Calculated properties

| Crystal | Symmetry | Case | Theory | Result |
|---|---|---|---|---|
| La2RhZn3 | Pmm2 | - | HSE06 hybrid DFT | DOS within ~0.4 eV of E_F 0.617 states/eV per atom |
| Zr4V3N7 | R3m | - | r2SCAN+rVV10 | DOS within ~0.4 eV of E_F 0.540 states/eV per atom |
| PdNb2Te6 | - | Mo_Nb defect in a sheet, on 1 of 6 sublattice sites | rev-vdW-DF2 | DOS within ~0.4 eV of E_F 0.328 states/eV per atom |
| NbCo3Ni3Al | Amm2 | neutral V_Co defect (site 2 of 2), 32-atom supercell | HSE12s | DOS within ~0.4 eV of E_F 0.305 states/eV per atom; spin polarization near the Fermi level -11.00 %; cell spin magnetic moment 23.27 μB; maximum local spin moment 2.080 μB |
| ThSi2-type YSi2 | - | - | r2SCAN+D3(BJ)-ATM | DOS within ~0.4 eV of E_F 0.413 states/eV per atom |
| Cu2Al5 | R-3m | Sn substituting for Al (next to 12 Al), 1 in 35 | OFR2 | DOS within ~0.4 eV of E_F 0.351 states/eV per atom |
| Mg2In9Ga | P4/mmm | Zn substituting for Mg, 1 in 4 | v2-sregTM | DOS within ~0.4 eV of E_F 0.417 states/eV per atom |
| NbZn2Ga | P4/mmm | neutral Nb vacancy, 32-atom cell | r2SCAN+SOC | DOS within ~0.4 eV of E_F 0.211 states/eV per atom |
| La4RuAu | C2/c | - | vdW-DF2 | DOS within ~0.4 eV of E_F 1.140 states/eV per atom |
| MoReS4 | Pmmn | - | r2SCAN+D3(BJ) | DOS within ~0.4 eV of E_F 0.420 states/eV per atom |
| SrPd6In6 | C2/m | - | HSE06 hybrid DFT | DOS within ~0.4 eV of E_F 0.410 states/eV per atom |
| Fe3Rh4Cu | P4/mmm | Mn_Cu defect, on 1 of 4 sublattice sites | r2SCAN meta-GGA | DOS within ~0.4 eV of E_F 0.444 states/eV per atom; spin polarization near the Fermi level -19.61 %; cell spin magnetic moment 58.8 μB; maximum local spin moment 3.931 μB |